Task: estimate the DFT (PBEsol) result for Cs2SnSe3 in Cmcm.
Answer: electron effective mass 0.70 m0

Task: estimate the DFT (r2SCAN) result for Ra4Sr2Se3S3 in #5 (remark: doubtful).
Answer: electron effective mass 0.44 m0

Task: estimate the hybrid DFT (HSE06) result for AgNaCdSiS4 in #82.
Answer: electron effective mass 0.26 m0

Task: estimate the SCAN+rVV10 result for Hg2SeS in #1.
Answer: electron effective mass 0.79 m0

Q: What does rVV10 give for W2STeSe2 in #8 (remark: doubtful: it relaxed to a cell whose proportions differ from the given one's by over 8%)?
A: The electron effective mass is 0.60 m0.

Q: What does DFT (r2SCAN) give for K2HgBr2Cl2 in #12?
A: The electron effective mass is 0.43 m0.

Q: What does DFT (PBEsol) give for Sr2HfZrO6 (strontium hafnium zirconium oxide) in #8?
A: The electron effective mass is 0.47 m0.

Task: estimate the DFT (r2SCAN) result for MgPb2SnTeS3 in #6 (remark: doubtful).
Answer: electron effective mass 0.23 m0

Task: estimate the rSCAN result for RbO (rubidium oxide) in #71.
Answer: electron effective mass 0.67 m0

Q: What does DFT (r2SCAN) give for CsRbS2 (cesium rubidium sulfide) in #44?
A: The electron effective mass is 0.69 m0.

Task: estimate the AM05+U result for MgZn2CdTe4 (magnesium zinc cadmium telluride) in #6.
Answer: electron effective mass 0.11 m0

Task: estimate the HSE12s+SOC result for Ba3SnS4 in Pmm2.
Answer: electron effective mass 0.39 m0